First-principles data

HSE06 on r²SCAN geometries predicts that a Zn atom (bonded to 5 O; 3.33 Å from the defect) at an O vacancy holding one H (charge -1; as H on metal; the missing O was bonded to 1 In and 2 Zn; nearest metals Zn at 1.2 Å, In at 1.8 Å, Zn at 2.0 Å, Zn at 3.2 Å and Zn at 3.3 Å) in non-crystalline In–Ga–Zn oxide with [In]:[Ga]:[Zn] = 2:1:3 (remark: such values missed their lab check; a learned potential made the glass; it may ionize in a larger cell; metals trap two of the electrons, and in HSE06 such forms are almost never as stable as charge +1) has a ⁶⁷Zn quadrupolar coupling constant C_Q of -5.1 MHz. rev-vdW-DF2 predicts that C2H5 adsorbed on the MeCp-precovered Rh(111) surface (1.9 MeCp/nm²) (in-plane cell area 1.57 nm²) has a nearest-neighbour C_ads–Rh_surf distance of 2.10 Å, a largest C-H bond length inside the adsorbate of 1.11 Å and a C-C bond length of the adsorbed species of 1.52 Å.